First-principles data

compound, space group, system, method, remark, result
W_Al substitutional defect at the Σ7 (321)[-111] symmetric tilt GB in RuAl (CsCl type), -, "optimal segregation site, A = 1.00 nm² per solute atom", r²SCAN, -, nearest Ru neighbour distance from the W solute 2.54 Å; nearest Al neighbour distance from the W solute 2.89 Å; atoms-in-molecules (AIM) charge of the W solute atom 0.88 e; Voronoi volume of the W solute 13.7 Å3
amorphous In-Ga mixed oxide with a molar In-to-Ga ratio of 1:1, -, "O atom (neighbours In at 2.07 Å (which has 6 O), In at 2.16 Å (6 O), In at 2.19 Å (5 O), In at 2.21 Å (5 O)), non-defective cell, melt-quench realization 7, spectrum broadened by 1 eV, photon energies calibrated using the experimental ZnO peak", r2SCAN with half a core hole, such values missed their lab check; a learned potential made the glass, X-ray absorption onset E_onset at the O K edge (0.25 Mb criterion) 531.85 eV; spectral centroid E_c of the oxygen K-edge absorption in the range 528 to 548 eV 538.41 eV; position of the 1st of 2 absorption peaks at the O K edge 533.9 eV; O K-edge NEXAFS peak energy (2nd peak out of 2) 539.8 eV
SiH3CH3* dissociation to CH3* and SiH3* on the Si-terminated NbSi2(10-12) surface at a precoverage of 16.3 F nm⁻², -, supercell area of 1.53 nm², harmonic transition-state theory on RPBE//rev-vdW-DF2, "the surface itself rearranges; it may split as it lands; the layer has a lower arrangement that the search missed; the layer rearranges into a higher form than its reference, and a lower one may exist; may include a further rebuilding of the surface; a lower path, on which other bonds change too, may exist; the reactant is unbound in this method, so this means little", log10 k_f(200 °C) in s⁻¹ -42.3; log10 k_f(300 °C) in s⁻¹ -33.0; log10 k_f(400 °C) in s⁻¹ -26.4
rhodium monosilicide (RhSi), Pnma, "Ti substituting for Rh (TiRh), element-rich limits at μ_i = μ_i(pure element) or where a vacancy formation energy reaches zero, other compounds neglected", r²SCAN, not checked against measurements, "defect formation energy of dissolved Ti, Rh-rich chemical potentials, bulk Ti reference 1.06 eV; defect formation energy of dissolved Ti, Si-rich chemical potentials, bulk Ti reference -0.63 eV"
α-quartz GeO2, P3121, "F on O's site next to a vacancy of O, in its lowest form at each charge", HSE06, its two charges lie on unlike sites or axes; not checked against measurements, "transition level (+/-) above E_v 4.18 eV; d(E_T − E_V)/dp, +1/-1 level -18 meV/GPa; pressure coefficient of the energy separation from the (+1/-1) level up to the CBM 74 meV/GPa"
"N-substituted o-ZrO2 (Pca2₁, polar) with N on 3.12% of anion sites and compensating vacancies on 1.56% of O sites", -, "constrained to polar-phase (111) (ε_biaxial = +2%), own most stable orientation, Zr32O61N2 per cell", LDA, not checked against measurements, "energy difference from the polar Pca2_1 film, E − E_film(Pca2_1) 0.0 meV per formula unit"
amorphous InGaZnO_x (In/Ga/Zn molar ratio 2/3/1), -, "O atom (bonded to 1 In and 2 Ga; 3.44 Å from the defect) at an O vacancy holding one H (charge +1; as H on metal; the missing O was bonded to 3 In; nearest metals In at 2.0 Å, In at 2.1 Å, In at 2.4 Å, Ga at 3.1 Å and Zn at 3.3 Å)", HSE06 on r2SCAN geometries, such values missed their lab check; a learned potential made the glass, oxygen-17 quadrupolar coupling C_Q 4.40 MHz
AlAs (space group F-43m) doped with 6.8×10²⁰ cm⁻³ C occupying 3.12% of the As sublattice, -, "periodically repeated neutral dopants, lattice constants fixed at the undoped r2SCAN values, no SOC", LAK on r2SCAN geometries, not checked against measurements, "shift of the valence band maximum on doping, referenced to the host atomic cores 0.071 eV; Bloch character retained by the valence band edge 98 %; C contribution to the valence band maximum 1.6 %; ΔE_CBM (doped minus undoped, host cores aligned) 0.041 eV; spectral weight retained by the conduction band edge 97 %; C contribution to the conduction band minimum 1.2 %"
Ti2AlN, P6_3/mmc, "La diffusion via vacancies, replacing aluminum, with an aluminum-site vacancy as its partner", optB86b-vdW on r2SCAN geometries, not checked against measurements; activation energies built on it missed their lab check, "in-plane migration barrier, (001) plane 1.13 eV; energy of the highest solute–vacancy exchange transition state above the lowest-energy solute–vacancy pair 1.13 eV"
InSb (space group F-43m) doped with 9.0×10²⁰ cm⁻³ N occupying 6.25% of the Sb sublattice, -, "periodic doping, neutral charge state, lattice vectors held at pristine r2SCAN+rVV10 values, SOC off", TASK on r2SCAN geometries, not checked against measurements; the doped cell's gap is inverted; the doped cell is a semimetal, "shift of the valence band maximum on doping, referenced to the host atomic cores -0.091 eV; Bloch character retained by the valence band edge 86 %; N contribution to the valence band maximum 2.1 %; ΔE_CBM (doped minus undoped, host cores aligned) -0.846 eV; spectral weight retained by the conduction band edge 69 %; N contribution to the conduction band minimum 5.1 %"
Zr at the coincidence interface of Mo(110) with two sheets of graphene, -, "one solute atom per 1.12 nm², matched at 16:22 surface cells, rotated by 6.2°, graphene strained by -0.1% and -2.6%", RPBE+D4, "not checked against measurements; an idealized interface, with no sites tried inside the graphene; its dispersion energy is unsure; its electronic state is unsure", segregation energy at the preferred site with respect to the substitutional position in bulk Mo (negative = exothermic) -1.24 eV
aqueous cleavage of the In-O bond of [In(OH)3-OSi(OH)3]⁻ (a cluster model of a silicate of In) by HF with H3O⁺, -, "microsolvated by 3 additional H2O, c(preassociated etchant) = 1 mol/L, entering ligand first adds to the metal center", LC-ωPBE-D3(BJ)/SMD//B3LYP-D4, "this method missed its lab check; includes the metal's uptake of water; the metal may hold too few waters; forms with a further bridge, which can be much lower, were left out", "G_rel of the reactant complex (RC) at 25 °C, with the infinitely separated reactants set to zero -96.9 kJ/mol"
reaction AlH2(Me-amd)* → AlH(Me-amd)* + H* on Al-terminated Ni2Al3(10-11), -, "Me-amd: N,N'-dimethylacetamidinate", optB88-vdW//rev-vdW-DF2, the same calculation in rev-vdW-DF2 missed its lab check, "activation energy from the adsorbed reactant 0.73 eV; transition-state level on the energy profile, with the gas-phase reactant as zero -2.28 eV"
amorphous In-Ga-Zn oxide (In:Ga:Zn = 4:1:1), -, "O atom (bonded to 2 In, 1 Ga and 1 Zn; 3.70 Å from the defect) at an O vacancy holding one H (charge +1; as H on metal; the missing O was bonded to 2 In, 1 Ga and 1 Zn; nearest metals Ga at 1.6 Å, Zn at 2.1 Å, In at 2.4 Å, In at 2.5 Å and Ga at 3.2 Å)", r²SCAN, "not checked against measurements; a learned potential made the glass; without the cell's charged background, about 0.2 eV higher per unit of positive charge; with the core hole its sign may differ", initial-state oxygen 1s core-electron binding energy minus its mean value in the film without defects 0.53 eV; initial-state O 1s core-level binding energy shift relative to the same atom in the defect-free structure -0.11 eV
diamond-cubic germanium, Fd-3m, "P–P complex (PGe–PGe), spin magnetic moments of 0 and 1 μB in charge states +2 and +1, respectively", DD-r2SCAN, the pair isn't bound at some charges; from an extrapolated curve; such values missed their lab check, "lattice relaxation energy in charge state +1, starting from the relaxed structure of charge state +2 0.33 eV; Huang–Rhys factor in charge state +1, starting from the geometry of charge state +2 21"
wurtzite GaN, P63mc, "Be on Ga's site next to F on N's site, net spin 1 μB at charge 0 and 0 μB at charge -1", HISS, one charge is never the lowest (negative U); such values missed their lab check, "lattice relaxation energy in charge state 0, starting from the relaxed structure of charge state -1 1.27 eV; Huang–Rhys factor in charge state 0, starting from the geometry of charge state -1 49; accepting-mode phonon energy ħΩ for charge state 0, along the 0/-1 configuration coordinate 24 meV; lattice relaxation energy in charge state -1, starting from the relaxed structure of charge state 0 1.17 eV; Huang–Rhys factor in charge state -1, starting from the geometry of charge state 0 37; accepting-mode phonon energy ħΩ for charge state -1, along the 0/-1 configuration coordinate 29 meV"